Calculated properties

Calculations on MgCd2Sc6In3 (C2/m) with PBEsol yield a transverse speed of sound in a polycrystal of 2.458 km/s and an elastic Debye temperature of 293.9 K. With r²SCAN, we obtain for the (110) facet of Ag1 Al5 Ti4 (P4/mmm) (6.0 Å film) a work function of 4.16 eV.